Within r2SCAN+rVV10, wurtzite GaN co-doped with Zn (6.25% of cation sites) and Mo (2.08% of cation sites) (unstressed, disorder represented by a single Ga44Zn3MoN48 quasirandom cell) is found to have a (Z*11 + Z*22)/2 of N, mean, with axis 3 along c of -2.64 e and a mean BEC of N along c of -2.79 e.

Within PBEsol + Landauer transport, the [1-100](11-27) symmetric tilt GB (tilt axis, then GB plane) in hcp Ru (remark: the same calculation in r2SCAN missed its lab check) is found to have an area-normalized resistance of 0.741 fΩ m², a mean electron reflectivity of 56.5 % and an area-normalised Landauer conductance, G/A of 0.7625 ×10¹⁵ S/m².

Within r2SCAN+rVV10, chromium atom replacing molybdenum in a free-standing 2H-MoS2 monolayer (remark: such values missed their lab check) is found to have a trap level Et − Ev (+/0) of -0.27 eV, a trap depth Ec − Et (+/0) of 2.04 eV, a charge-state transition energy E(+1/0) on the absolute vacuum scale of -6.43 eV, a trap level Et − Ev (0/-) of 1.68 eV, a trap depth Ec − Et (0/-) of 0.09 eV and a charge-state transition energy E(0/-1) on the absolute vacuum scale of -4.48 eV.

Al(CH3C(O)CHC(O)CH3)(CH3) adsorbed at the Al/Co-terminated (110) face of CoAl (acac: acetylacetonate) was studied in rev-vdW-DF2 (remark: the program warned about an electronic state), where its length of the longest C-C bond within the adsorbed species equals 1.52 Å, its intra-adsorbate Al–O bond length equals 1.88 Å and its max. C-O bond length (adsorbate) equals 1.46 Å.